DFT results

BLYP run on Pd6InSb (No. 187), neutral Sb_{Pd} defect (site 2 of 2), 24-atom supercell finished: density of states within about 0.4 eV of the Fermi level = 0.461 states/eV per atom
PBE0@PBE run on Tl3AsS3 (No. 160), P_{As} defect, doped at 1 in 4, biaxially strained by +1.6% in the (0001) plane finished: theoretical widest gap near the Fermi level = 1.988 eV, theoretical gap between filled and empty levels = 1.988 eV
BEEF-vdW run on ordered Hf0.5Ti0.5Au4Zn3 (No. 65) finished: density of states within about 0.4 eV of the Fermi level = 0.459 states/eV per atom
HISS run on Zr3Ag5 (No. 123), (110)-oriented surface, 7.1 Å thick (remark: doubtful: it includes the strain energy of another functional's geometry) finished: surface energy = 1.3 J/m²